Calculated properties

Compound	Symmetry	Case	Theory	Remark	Result	observed
hafnium silicate (HfSiO4)	I41/amd	point defect Ti_Si	HSE06	less sure for a partly filled d or f shell; the host's gap may be too narrow; this method missed its lab check	(0/−) charge transition level above the VBM 5.59 eV; (0/−) charge transition level below the CBM 1.63 eV	-
alpha-Si3N4	P31c	interstitial Ta	DD-RSH-CAM	a lower state may be missing; spin-orbit coupling matters here, and is left out; less sure for a partly filled d or f shell; this method missed its lab check	(−/2−) charge transition level above the VBM 6.04 eV; (−/2−) charge transition level below the CBM 1.22 eV	-
cubic gallium arsenide	-	point defect Sr_Ga	HSE06	spin-orbit coupling matters here, and is left out; not checked against measurements	(0/−) charge transition level above the VBM 0.51 eV; (0/−) charge transition level below the CBM 0.84 eV	-
(O2)_S defect in isolated 1L 1T-HfS2	-	-	r²SCAN+rVV10	depends on the cell's size; one charge is never the lowest in HSE06 (negative U); such values missed their lab check	(0/−) charge transition level above the VBM 1.66 eV; (0/−) charge transition level below the CBM -0.04 eV; Fermi-level position of the 0/-1 charge-state transition, with the vacuum level as zero -5.04 eV	-
HfZrO4	P-1	interstitial N, an ordered alloy	r²SCAN with HSE06 band edges	a lower state may be missing; the host's gap may be too narrow	(3+/2+) charge transition level above the VBM 0.93 eV; (3+/2+) charge transition level below the CBM 4.45 eV; (2+/+) charge transition level above the VBM 1.83 eV; (2+/+) charge transition level below the CBM 3.55 eV; (+/−) charge transition level above the VBM 2.42 eV; (+/−) charge transition level below the CBM 2.96 eV	-
baddeleyite-type hafnium oxide	-	point defect Co_i, net spin 2 μB at charge +1 and 1 μB at charge 0, in a metastable form at charge +1	HSE06	-	(+/0) charge transition level above the VBM 4.45 eV; (+/0) charge transition level below the CBM 1.27 eV	-
Zr on Mo's site in free-standing monolayer 2H-MoSe2	-	-	r²SCAN+rVV10 with spin–orbit coupling	such values missed their lab check	(−/2−) charge transition level above the VBM 1.31 eV; (−/2−) charge transition level below the CBM 0.16 eV; Fermi-level position of the -1/-2 charge-state transition, with the vacuum level as zero -4.17 eV	-
interstitial Te inside the layer of free-standing monolayer GaTe	-	-	rev-vdW-DF2	the same atoms are lower as another defect; one charge is never the lowest in HSE06 (negative U); such values missed their lab check	(0/−) charge transition level above the VBM 1.98 eV; (0/−) charge transition level below the CBM -0.53 eV; Fermi-level position of the 0/-1 charge-state transition, with the vacuum level as zero -3.52 eV; (−/2−) charge transition level above the VBM 1.64 eV; (−/2−) charge transition level below the CBM -0.19 eV; Fermi-level position of the -1/-2 charge-state transition, with the vacuum level as zero -3.85 eV	-
N_Si point defect in suspended monolayer MoSi2N4	-	-	HSE06	such values missed their lab check	(0/−) charge transition level above the VBM 1.11 eV; (0/−) charge transition level below the CBM 1.17 eV; Fermi-level position of the 0/-1 charge-state transition, with the vacuum level as zero -4.69 eV	-
Si2ON2	Cmc21	interstitial Pd	DD-RSH-CAM	a lower state may be missing; less sure for a partly filled d or f shell; a charge may not be stable; the carriers may be the host's own; the host's gap may be too wide; this method missed its lab check	(2−/4−) charge transition level above the VBM 7.92 eV; (2−/4−) charge transition level below the CBM 0.19 eV	-
ZnInGaO4	R3m	Ce on Ga's site	DD-RSH-CAM	less sure for a partly filled d or f shell; the host's gap may be too wide; not checked against measurements	(+/0) charge transition level above the VBM 3.85 eV; (+/0) charge transition level below the CBM 0.62 eV	-
tellurantimony (antimony telluride)	-	point defect Ta_i	r²SCAN+rVV10 with HSE06 band edges	an unsure finite-size correction; a lower state may be missing; spin-orbit coupling matters here, and is left out; less sure for a partly filled d or f shell; a charge may not be stable; this method missed its lab check	(0/−) charge transition level above the VBM 0.39 eV; (0/−) charge transition level below the CBM 0.04 eV	-
CuAu-I ordered In0.5Ga0.5As	P-4m2	(H_i–V_As) defect complex, an ordered alloy, in its lowest form at each charge	HSE06	not checked against measurements	(2+/0) charge transition level above the VBM 0.34 eV; pressure coefficient of ε(+2/0) − EV -58 meV/GPa; ∂(E_CBM − ε(+2/0))/∂P 161 meV/GPa	-
rhodium interstitial in amorphous HfSiO4	-	mean over cells' lowest sites	r²SCAN+rVV10 on r²SCAN geometries	not checked against measurements; a learned potential made the glass	(3+/2+) charge transition level above the VBM 0.75 eV; (2+/+) charge transition level above the VBM 1.85 eV; (+/0) charge transition level above the VBM 2.63 eV; (0/−) charge transition level above the VBM 2.96 eV	-
silicon-I	-	point defect B_i, net spin 0 μB at charge +1 and 1 μB at charge 0	HSE06	one charge is never the lowest (negative U)	(+/0) charge transition level above the VBM 0.98 eV; (+/0) charge transition level below the CBM 0.16 eV	Si (Fd-3m): defect level below the conduction band 0.13 eV (for B, interstitial B, single donor (0/+), negative-U), defect level below the conduction band 0.13 eV (for B, interstitial, donor, (0/+), negative U)
GeSi3	P-4m2	Ba on Ge's site, an ordered alloy	G0W0@r²SCAN + r²SCAN relaxation energies	not converged with the cell's size; not checked against measurements	(0/−) charge transition level above the VBM 0.64 eV	-